Computed values

Task: estimate the ωB97M-V//ωB97X-D3(BJ) result for the gas-phase dissociation Hf(GeH3)(NMe2)3⁻ → Hf(GeH3)(NMe2)2 + NMe2⁻ (remark: not checked against measurements; the ion is at best metastable; a dipole-bound anion wouldn't show in this basis).
Answer: D(0 K) 3.73 eV

Task: estimate the ωB97M-V//ωB97X-D3(BJ) result for the gas-phase dissociation LaCp2Br⁻ → LaCp2⁻ + Br (remark: not checked against measurements; a ground state's spin is unsure; spin-contaminated).
Answer: D(0 K) 5.06 eV

Task: estimate the ωB97M-V//ωB97X-D3(BJ) result for the gas-phase dissociation SeMe(tBu)⁺ → SeMe + tBu⁺ (remark: not checked against measurements).
Answer: D(0 K) 1.12 eV

Task: estimate the ωB97M-V//ωB97X-D3(BJ) result for the gas-phase dissociation Co(CO)2(NO)(thf)⁻ (in loosely held pieces) → Co(CO)2(thf) + NO⁻ (thf: tetrahydrofuran) (remark: not checked against measurements; spin-contaminated).
Answer: D(0 K) 2.74 eV

Task: estimate the ωB97M-V//ωB97X-D3(BJ) result for the gas-phase dissociation PtMe3(NH2)⁻ → PtMe2(NH2)⁻ + CH3 (remark: not checked against measurements).
Answer: D(0 K) 1.47 eV

Q: What does ωB97M-V//ωB97X-D3(BJ) give for the gas-phase dissociation La(OH)(OiPr)2⁺ → La(OH)(OiPr)⁺ + OiPr (remark: not checked against measurements)?
A: The D(0 K) is 1.35 eV.

Q: What does ωB97M-V//ωB97X-D3(BJ) give for the gas-phase dissociation Sb(tBu)Cl2⁺ → SbCl2⁺ + tBu (remark: not checked against measurements)?
A: The D(0 K) is 2.13 eV.